Task: estimate the r2SCAN+rVV10 shifted to the HSE06 gap result for SmYGeI2 in P3m1.
Answer: static refractive index n(0) 3.39, optical dielectric constant 11.5, real refractive index (589 nm) 2.37, birefringence in the long-wavelength limit 0.833, optical anisotropy Δn (589 nm) 1.374 and photon energy hν at the 1 per micron onset of direct absorption 0.87 eV

Task: estimate the r2SCAN result for LaCrAs2 in R-3m.
Answer: centroid of the occupied As 4s PDOS (E_F = 0) -10.84 eV, As 4p electron count per atom (filled states) 3.7 and centroid of the occupied As 4p PDOS (E_F = 0) -2.92 eV

Task: estimate the r2SCAN result for AgPO3 in P2_1/c.
Answer: Pugh's ratio B/G 1.66, longitudinal sound velocity 3.06 km s⁻¹, shear wave velocity 1.77 km s⁻¹, v_m 1.96 km s⁻¹, Debye temperature 247 K and minimum lattice contribution to the thermal conductivity 0.66 W m⁻¹ K⁻¹

Task: estimate the HSE06 result for RbYBe2Br8 in R-3.
Answer: theoretical minimum direct band gap 4.36 eV and theoretical electronic band gap E_g with SOC included 4.30 eV

Task: estimate the r2SCAN result for ScNb3In2C2 in P3m1.
Answer: ε_2 at 0.5 eV excluding the intraband (Drude) term 47, ε_2 at 0.75 eV excluding the intraband (Drude) term 43, ε_2 at 1 eV excluding the intraband (Drude) term 43, ε_2 at 1.25 eV excluding the intraband (Drude) term 29, ε_2 at 1.5 eV excluding the intraband (Drude) term 21 and ε_2 at 2 eV excluding the intraband (Drude) term 22

Q: What does r2SCAN give for HfZr3Bi2 in Cmmm?
A: The theoretical electronic band gap E_g with SOC included is 0.00 eV.

Task: estimate the r2SCAN+rVV10 shifted to the HSE06 gap result for K2PuI4Cl2 in C2/m.
Answer: n(589 nm) at 55° from the a axis 2.00, principal refractive index at 589 nm (axis inclined 16° to c) 2.31 and refractive index n along [010] at λ = 589 nm 2.48

Q: What does r2SCAN+rVV10 give for C14H12INTe in P-1?
A: The Te 5s electron count per atom (filled states) is 1.8, the band center ε_5s − E_VBM of occupied Te states is -10.07 eV, the Te 5p electron count per atom (filled states) is 3.5, the band center ε_5p − E_VBM of occupied Te states is -2.27 eV, the I 5p electron count per atom (filled states) is 5.4 and the band center ε_5p − E_VBM of occupied I states is -1.02 eV.

Task: estimate the r2SCAN result for FeNiRuGe in F-43m.
Answer: volume-normalized absorption cross section of a small nanosphere in water (400–700 nm) 11 μm²/μm³ and volume-normalized absorption cross section of a small nanosphere in water (700–1350 nm) 6.5 μm²/μm³

Q: What does r2SCAN give for Ca5YAu6 in Immm?
A: The Y 4d electron count per atom (filled states) is 2.4, the centroid of the occupied Y 4d PDOS (E_F = 0) is -2.51 eV, the Au 5d electron count per atom (filled states) is 9.8 and the centroid of the occupied Au 5d PDOS (E_F = 0) is -4.78 eV.

Task: estimate the r2SCAN+rVV10 result for NaSnSb in P63mc.
Answer: electric field gradient V_zz at Na -0.01 ×10²¹ V/m², electric field gradient V_zz at Sn -12.7 ×10²¹ V/m², EFG asymmetry parameter η at the Sn site 0.00, electric field gradient V_zz at Sb -8.32 ×10²¹ V/m², EFG asymmetry parameter η at the Sb site 0.00 and modulus of the antimony nuclear quadrupole coupling e²Qq/h 109 MHz

Task: estimate the r2SCAN result for SrNiCu2Ga4 in R-3m.
Answer: unscreened Drude ħω_p 5.45 eV, lowest of the three principal unscreened plasma energies 1.81 eV, lowest volume plasmon energy E_p 13.36 eV, negative of the ratio of the real to the imaginary part of the permittivity at 633 nm 0.31, opaque-surface solar absorptance α_sol 38 % and visible transmittance T_vis at a film thickness of 10 nm 36 %